Computed values

r²SCAN+rVV10 predicts that a free-standing (001) slab of tetragonal (P42/nmc) HfO2 with 6 cation layers (indexed on a 3.6 × 3.6 × 5.2 Å cell, with 1 × (O replaced by 2 F) on each face per 25 Å² cell) (remark: not checked against measurements; the film left that phase as it relaxed, and what it became depends on the search) has a surface excess energy per unit area, averaged over the top and bottom surfaces and referenced to the crystal and free HF and H2O at 0 K of -0.105 J m-2, an energy measured from bulk monoclinic (P21/c) and reservoirs of free HF and H2O at 0 K of 100.1 meV per cation, a substitution energy per O replaced with 2 F, relative to the clean slab, with HF as reactant and H2O as by-product (negative if exothermic) of -2.982 eV and an abs(E_vac(top face) − E_vac(bottom face)) of 0.00 eV.